First-principles data

compound	symmetry	system	theory	remark	result
InGaZnO4	P2/m	Al on Zn's site next to Sn on Ga's site, an ordered alloy	PBE0	-	complex binding energy (positive means attraction) for Al(Zn)[+] + Sn(Ga)[+] -> (Al(Zn)-Sn(Ga))[2+] -0.34 eV
zincblende indium monophosphide	#216	indium-site beryllium complexed with indium-site zinc	HSE	the host may rearrange around Be_In–Zn_In(0)	complex binding energy (positive means attraction) for Be(In)[−] + Zn(In)[−] + 2 h⁺ -> (Be(In)-Zn(In))[0] 0.46 eV
disilicon dinitride oxide	#36	silicon-site boron complexed with nitrogen-site carbon	HSE	B_Si–C_N can rearrange into a lower defect	complex binding energy (positive means attraction) for B(Si)[0] + C(N)[0] -> (B(Si)-C(N))[0] 0.70 eV; complex binding energy (positive means attraction) for B(Si)[−] + C(N)[0] -> (B(Si)-C(N))[−] 0.32 eV; complex binding energy (positive means attraction) for B(Si)[−] + C(N)[−] -> (B(Si)-C(N))[2−] -1.10 eV
hafnium(IV) oxide	#29	hafnium-site scandium complexed with hafnium-site silicon	PBE0	the host may rearrange around Sc_Hf–Si_Hf(+2); the host may rearrange around Sc_Hf(+1)	complex binding energy (positive means attraction) for Sc(Hf)[+] + Si(Hf)[+] -> (Sc(Hf)-Si(Hf))[2+] 0.25 eV
2H-tungsten(IV) sulfide	-	sulfur-site nitrogen complexed with a tungsten vacancy defect	HSE	N_S–v_W(-3) may not be converged; v_W(-3) may not be converged	complex binding energy (positive means attraction) for Fermi energy at the conduction band edge -1.08 eV
beta-trisilicon tetranitride	-	silicon-site carbon complexed with nitrogen-site oxygen	HSE	the host may rearrange around O_N(-1)	complex binding energy (positive means attraction) for C(Si)[0] + O(N)[−] -> (C(Si)-O(N))[−] 2.57 eV; complex binding energy (positive means attraction) for C(Si)[−] + O(N)[−] -> (C(Si)-O(N))[2−] 2.24 eV
2H-MoS2	P63/mmc	C on S's site next to Ti on Mo's site	r²SCAN	-	complex binding energy (positive means attraction) for C(S)[0] + Ti(Mo)[0] -> (C(S)-Ti(Mo))[0] -0.06 eV; complex binding energy (positive means attraction) for C(S)[0] + Ti(Mo)[−] -> (C(S)-Ti(Mo))[−] -0.08 eV; complex binding energy (positive means attraction) for C(S)[0] + Ti(Mo)[2−] -> (C(S)-Ti(Mo))[2−] -0.20 eV
wurtzite aluminium nitride	#186	aluminum-site lithium complexed with a hydrogen interstitial	PBE0	-	complex binding energy (positive means attraction) for Li(Al)[0] + H(i)[+] -> (Li(Al)-H(i))[+] 1.43 eV; complex binding energy (positive means attraction) for Li(Al)[−] + H(i)[+] -> (Li(Al)-H(i))[0] 2.01 eV; complex binding energy (positive means attraction) for Li(Al)[2−] + H(i)[+] -> (Li(Al)-H(i))[−] 2.74 eV; complex binding energy (positive means attraction) for Li(Al)[2−] + H(i)[−] -> (Li(Al)-H(i))[3−] -0.86 eV
beta-gallium sesquioxide	-	gallium-site indium complexed with a gallium interstitial	HSE	-	complex binding energy (positive means attraction) for Fermi level at the host's own trapped hole's level 0.17 eV; complex binding energy (positive means attraction) for Fermi energy at mid-gap 0.17 eV; complex binding energy (positive means attraction) for Fermi energy at the conduction band edge 0.23 eV; complex binding energy (positive means attraction) for neutral defects 0.23 eV
alpha-quartz silicon(IV) oxide	#154	silicon-site carbon complexed with silicon-site phosphorus	r²SCAN	-	complex binding energy (positive means attraction) for C(Si)[0] + P(Si)[+] -> (C(Si)-P(Si))[+] 0.51 eV
theta-Al2O3	C2/m	Mg on Al's site next to a vacancy of Al	PBE0	Mg_Al–v_Al(-4) may not be converged; Mg_Al–v_Al can rearrange into a lower defect; v_Al(-3) may not be converged	complex binding energy (positive means attraction) for Mg(Al)[−] + v(Al)[3−] -> (Mg(Al)-v(Al))[4−] -0.91 eV
diamond cubic elemental silicon	#227	antimony at a substitutional site complexed with an oxygen interstitial	HSE	-	complex binding energy (positive means attraction) for Sb(Si)[+] + O(i)[0] -> (Sb(Si)-O(i))[+] -0.03 eV
cubic diindium trioxide	-	indium-site gallium complexed with indium-site silicon	HSE	-	complex binding energy (positive means attraction) for Ga(In)[+] + Si(In)[+] -> (Ga(In)-Si(In))[2+] 0.57 eV; complex binding energy (positive means attraction) for Ga(In)[0] + Si(In)[+] -> (Ga(In)-Si(In))[+] 0.16 eV
zincblende Si0.5Ge0.5	#216	silicon-site antimony complexed with germanium-site tin, an ordered alloy	HSE	Sn_Ge(0) can rearrange into a lower defect	complex binding energy (positive means attraction) for Fermi energy at the valence band edge 0.01 eV; complex binding energy (positive means attraction) for Fermi energy at mid-gap 0.01 eV; complex binding energy (positive means attraction) for Fermi energy at the conduction band edge 0.01 eV; complex binding energy (positive means attraction) for neutral defects 0.01 eV
wurtzite gallium mononitride	#186	gallium-site carbon complexed with gallium-site germanium	HSE	-	complex binding energy (positive means attraction) for C(Ga)[+] + Ge(Ga)[+] -> (C(Ga)-Ge(Ga))[2+] -0.19 eV; complex binding energy (positive means attraction) for C(Ga)[+] + Ge(Ga)[+] + e⁻ -> (C(Ga)-Ge(Ga))[+] 0.41 eV
ordered Hf0.5Zr0.5O2	#7	hafnium-site strontium complexed with hafnium-site yttrium, an ordered alloy	PBE0	the host may rearrange around Sr_Hf(+1)	complex binding energy (positive means attraction) for Sr(Hf)[+] + Y(Hf)[−] -> (Sr(Hf)-Y(Hf))[0] 0.35 eV